First-principles data

| formula | symmetry | experiment | theory | formation energy [eV atom⁻¹] |
|---|---|---|---|---|
| F6KSb | #63 | - | DFT-PBE | -2.53 |
| Bi2CdS4 | C2/m | - | r2SCAN+rVV10 | -0.55 |
| MgS2Zn | #186 | - | DFT-r2SCAN | -1.23 |
| F7KW | #63 | - | DFT-r2SCAN | -2.96 |
| half-Heusler RhSbTi | - | - | r2SCAN+rVV10 | -0.94 |
| InNi2Y | #51 | - | DFT-r2SCAN | -0.47 |
| Au6EuSi3 | #12 | - | DFT-r2SCAN | -0.30 |
| CsCdBS3 | Aem2 | - | DFT-r2SCAN | -0.92 |
| AcPdSb | #216 | - | DFT-r2SCAN | -1.16 |
| NbO6Sr2Y | #107 | - | DFT-r2SCAN | -3.32 |
| Ag2HfTe3 | #12 | - | r2SCAN+rVV10 | -0.51 |
| Cl3Er | #63 | Cl3Er (C2/m): formation enthalpy -959.5 kJ/mol, or -2.486 eV/atom | DFT-r2SCAN | -2.60 |